When the band of the C-H stretch of CH bonded to two C and Ru (5 modes per cell) at the reacting site before the step O-Ru(C5H5)(CO)2* + H2O → O-Ru(OH)(CO)2* + CpH (earlier: RuCpEt(CO)2 binds at O-H and loses Et as C2H6) on Q³ α-cristobalite SiO2(101) surface (4.9 SiOH nm⁻²) (1.6 nm² cell) is calculated with rev-vdW-DF2 (remark: such values missed their lab check in r2SCAN+rVV10), the harmonic freq. (intensity-weighted avg.) is 3160 cm⁻¹.
When H2O2 on Rh(111) in the presence of preadsorbed acac (1.9 ligands/nm²) (1.57 nm² cell, acac: acetylacetonate) is calculated with rev-vdW-DF2 (remark: this method missed its lab check on clean surfaces; an adsorbed state may be short-lived), the energy of adsorption (negative = exothermic) is -0.85 eV.
When dissociation of adsorbed cyclo[CH2CH2CH2CH2CH] into cyclo[CH2CH2CH2CHCH]* and H* on Pt(111) is calculated with r²SCAN+rVV10//rev-vdW-DF2 (remark: the same calculation in rev-vdW-DF2 missed its lab check), the activation energy from the adsorbed reactant is 0.44 eV.
When an unsupported (101) slab of rutile GeO2 (space group P42/mnm) containing 6 cation layers (2×1 cell, with 2 × (O replaced by 2 F) on each face per 46 Å² cell) is calculated with r²SCAN+rVV10 (remark: not checked against measurements), the out-of-plane distance between metal-ion layers 1 and 2, numbered from each free surface and averaged over the two is 2.378 Å, the out-of-plane distance between metal-ion layers 2 and 3, numbered from each free surface and averaged over the two is 2.414 Å and the out-of-plane distance between metal-ion layers 3 and 4, numbered from each free surface and averaged over the two is 2.405 Å.
When a lithium dopant on a gallium site adjacent to a zinc dopant on a gallium site in GaN (in its lowest form at each charge) is calculated with HSE (remark: the pair may not be bound; its two charges lie on unlike sites or axes; not checked against measurements), the (2-/-) double acceptor level above the valence band is 1.06 eV, the pressure coefficient of the energy separation from the VBM up to the (-1/-2) level is -4 meV/GPa and the shift per unit pressure of the (-1/-2) trap depth measured from the conduction band edge, EC − ET is 42 meV/GPa.
We ran HSE06 on r²SCAN geometries on an O atom (bonded to 1 In and 2 Ga; 2.99 Å from the defect) at an O vacancy holding two H (charge 0; as two H on metals; the missing O was bonded to 1 In and 2 Ga; nearest metals Ga at 2.1 Å, In at 2.1 Å, Ga at 2.4 Å, Ga at 3.2 Å and In at 3.7 Å) in In-Ga-Zn oxide (amorphous, 3:2:1 metal atomic ratio) (remark: such values missed their lab check; a learned potential made the glass) and found that its NQCC C_Q for ¹⁷O is 5.41 MHz.
When a top Fe atom (originally bonded to 5 F) carrying 1 acac (the surface has 1 F fewer) on FeF3(01-12), fivefold site (1.33 nm² cell) is calculated with r²SCAN+rVV10, the Bader charge on Fe is 2.06 e, the total Bader charge of the ligands is -0.35 e, the outward displacement of the Fe atom is 0.19 Å, the minimum Fe-surface bond length is 1.93 Å and the number of unbroken bonds between the Fe atom and the surface is 5.
When a molybdenum dopant on an aluminum site in AlN (charge +2, spin 1/2, about Cs symmetry, nucleus: Al with 4 N at 1.85 to 1.95 Å, 3.17 Å from the atom with the most spin, mean of 2 alike) is calculated with r²SCAN on HSE06 geometries, the ²⁷Al CQ is 8.03 MHz and the Voronoi atomic spin population ρ is 0.007 electrons.
When an O atom (neighbours Ga at 1.91 Å (which has 4 O), Zn at 2.00 Å (4 O), Zn at 2.00 Å (4 O), Zn at 2.04 Å (4 O)) in amorphous GaZnO_x (Ga/Zn = 1/2) (defect-free, quenched sample 5, 1 eV broadening, energy scale calibrated to ZnO's measured peak) is calculated with LAK with a full core hole on r²SCAN geometries (remark: such values missed their lab check; a learned potential made the glass), the E_onset (O K-edge, σ = 0.25 Mb) is 532.52 eV, the E_centroid (O K-edge XAS, 528–548 eV) is 538.69 eV, the energy position of peak 1 of 2 in the O K-edge X-ray absorption near-edge structure is 534.3 eV and the absorption peak position E_peak at the O K edge (peak 2 of 2) is 536.8 eV.
When the aqueous cleavage of the Si-O bond of Si(CH3)(OH)2-OSiH3 (a cluster model of a low-k organosilicate) by OH⁻ (no further explicit waters, etchant at 1 mol/L, associative path) is calculated with DLPNO-CCSD(T)/CBS//B3LYP-D4 plus ωB97M-V/SMD solvation (remark: this method missed its lab check; with so few waters the separated reactants lie too high, so the etchant seems too reactive), the Gibbs free energy of association of the separated reactants into the reactant complex at 25 °C is -47.8 kJ/mol, the first transition-state free energy referenced to the reactants at infinite separation (silicon–oxygen bond formation, 25 °C) is 12.3 kJ/mol, the relative Gibbs energy of the intermediate adduct (25 °C, separated reactants taken as zero) is -19.9 kJ/mol, the Gibbs free energy of TS2 (Si–O bond cleavage) relative to the separated reactants at 25 °C is -7.9 kJ/mol and the ΔG of the product complex vs. separated reactants (25 °C) is -43.3 kJ/mol.
When the wet-etch step in which aqueous HF2⁻ breaks the In-O bond of In(OH)2(H2O)-OGa(OH)2(H2O) (cluster model of an IGZO- or ITO-type oxide of In, Ga, Zn or Sn) (3 further explicit waters, etchant at 1 mol/L, a path on which the metal first binds the new group) is calculated with LC-ωPBE-D3(BJ)/SMD//B3LYP-D4 (remark: this method missed its lab check; includes the metal's uptake of water; the metal may hold too few waters; forms with a further bridge, which can be much lower, were left out), the free energy of the second transition state (formation of the In–F bond) relative to the isolated reactants at 25 °C is -26.8 kJ/mol.
When a gold dopant on a niobium site in NbC in No. 225 is calculated with optB86b-vdW on r²SCAN geometries (remark: not checked against measurements), the Au impurity formation energy, referenced to bulk Au and bulk Nb is 6.73 eV.
When an N atom (bonded to 2 C and Si, and to Al of the surface) of intact adsorbed SiH3(NMe2) on bare (111)-oriented aluminum surface (coverage 0.91 per nm²) is calculated with r²SCAN+rVV10, the internuclear distance of the nitrogen-carbon bond is 1.49 Å, the internuclear distance of the nitrogen-silicon bond is 1.80 Å, the N(adsorbate)-Al(surface) bond distance is 2.21 Å and the z coordinate relative to the highest non-hydrogen atom of the slab without adsorbate is 2.7 Å.
When a scandium dopant on an yttrium site in cubic Y2O3 (charge 0, on the Y site with 6 O at 2.28 Å, atom: Y with 6 O at 2.24 to 2.34 Å, 4.0 Å from the defect) is calculated with r²SCAN, the ground-state q_Bader(Y) is 2.20 e and the Bader charge difference Δq of Y (defective minus pristine crystal) is 0.00 e.
We ran DD-PBE0 on HSE06 geometries on a hafnium dopant on an aluminum site adjacent to a hafnium dopant on an aluminum site in α-Al2O3 (charge -1, spin 1/2, about Ci symmetry, nucleus: Al with 6 O at 1.85 to 1.99 Å, 3.57 Å from the atom with the most spin, mean of 2 alike) and found that its ²⁷Al CQ is -4.18 MHz and its Voronoi atomic spin population ρ is 0.002 electrons.
When the removal of one surface atom as SrF2(g) on TiO2-terminated tetragonal SrTiO3 (001), originally clean, after adsorbing 9.9 HF per square nanometre (1.21 nm² cell) is calculated with rev-vdW-DF2//r²SCAN+rVV10 (remark: not checked against measurements; a rebuilt layer, which a real surface needn't reach; an upper bound), the energy cost of removal at the easiest site found, with any ligands abstracted from the surface is 5.12 eV.
We ran HISS on fluorine interstitial in low-density a-InGaZnO4 with a density of 4.75 g cm⁻³ (at a site where it rests at charge -1 as a fluoride ion, with F bonded to Zn at 1.96 Å, Zn at 2.29 Å, Fermi level at the conduction band minimum, against ½F2) (remark: a learned potential made the glass; not checked against measurements; one site in one model) and found that its E_form, charge state -1 is -4.25 eV.
We ran r²SCAN on In on Hf's site next to Ti on Hf's site in monoclinic HfO2 in P21/c (in its lowest form at each charge) (remark: the pair may not be bound; the supercell may bias an open shell's anisotropy; not checked against measurements) and found that its lowest principal value of the defect elastic dipole, q = -3, Fermi energy at the valence-band maximum (expansion positive) is 4.3 eV, its middle of the three eigenvalues of the elastic dipole P, charge state q = -3, Fermi level pinned at the VBM, P > 0 for expansion is 6.4 eV and its highest principal component of the elastic dipole tensor, P_max (charge state -3, Fermi level at the valence band maximum, positive for expansion of the host) is 18.6 eV.
When the aqueous cleavage of the Y-O bond of Y(OH)2(H2O)-OY(OH)2(H2O) (a cluster model of Y2O3) by HF2⁻ (3 further explicit waters, etchant at 1 mol/L, a path on which the metal first binds the new group) is calculated with LC-ωPBE-D3(BJ)/SMD//B3LYP-D4 (remark: this method missed its lab check; the metal has fewer neighbors than in many solids, so may react far more easily than its film; the metal may hold too few waters; ωB97M-V's barriers on metals are below measured ones; forms with a further bridge, which can be much lower, were left out), the largest free energy barrier at 25 °C measured from the reactants or any preceding minimum is 35.5 kJ/mol and the log10(k_Eyring/s⁻¹) per bond at 25 °C with 1 mol/L etchant is 6.6.
We ran HSE on a hafnium dopant on a silicon site adjacent to silicon on the nitrogen site in beta-Si3N4 (charge -2, spin 1/2, on the N site with 3 Si at a mean 1.74 Å, about C1 symmetry, nucleus: Si with 4 N at 1.70 to 1.75 Å, 5.11 Å from the atom with the most spin) (remark: the isotropic part lacks core polarization) and found that its weakest principal silicon-29 hyperfine coupling is -4.94 MHz, its intermediate-magnitude principal value of the ²⁹Si hyperfine tensor is -5.30 MHz and its largest-magnitude principal value of the ²⁹Si hyperfine tensor is -8.18 MHz.
We ran TASK on interstitial Si near the interface of HfO2/SiO2 on Si(001) (2.6 Å into the amorphous SiO2 from interface 1, the upper (001) face of Si against SiO2, bonded to 2 O at charge +2, bonded to 1 O + 2 Si at charge -2) (remark: one site in one model; one charge is only metastable; includes a wider rearrangement of the stack; the defect moves or rebonds away from this site; the same calculation in HSE06 missed its lab check) and found that its Fermi energy relative to the Si VBM at which charge states +1 and 0 are equally stable is -1.17 eV and its Fermi energy relative to the Si VBM at which charge states 0 and -1 are equally stable is 1.30 eV.
We ran DLPNO-CCSD(T)/CBS//B3LYP-D4 plus ωB97M-V/SMD solvation on the conversion of [SiF3(BH3)]⁻ and CH3C(O)OOH to [SiF3(OBH3)]⁻ and CH3COOH in water (undissociated molecules at 1 mol/L in pure water, no explicit solvent) (remark: checked against only a few measurements) and found that its ΔG at 25 °C is -466.3 kJ/mol.
We ran r²SCAN + harmonic transition-state theory on a threefold-coordinated Si atom with one dangling bond and three O neighbours, near the interface between SiO2 and Si(110) (4.3 Å into the amorphous SiO2 from interface 2, total charge 0, reaction: Si-H + HCl → Si-Cl + H2) (remark: one path at one site in one model; the reactants have a lower arrangement; only H's modes are counted; no tunnelling; not checked against measurements) and found that its deuterium kinetic isotope effect (kH/kD) on the forward rate constant at 125 °C is 2.5 and its deuterium kinetic isotope effect (kH/kD) on the forward rate constant at 400 °C is 2.0.
We ran HSE on Au on Si's site in 3C-SiC in F-43m (net spin 2 μB at charge -1 and 1 μB at charge -2) (remark: the spin is unsure; such values missed their lab check) and found that its reorganisation energy λ for q = -1, starting at the q = -2 equilibrium geometry is 0.25 eV, its SHR in charge state -1, from the geometry of charge state -2 is 4.8, its ħω_eff, charge state q = -1, along the -1/-2 configuration coordinate is 40 meV, its reorganisation energy λ for q = -2, starting at the q = -1 equilibrium geometry is 0.25 eV, its SHR in charge state -2, from the geometry of charge state -1 is 4.7 and its ħω_eff, charge state q = -2, along the -1/-2 configuration coordinate is 41 meV.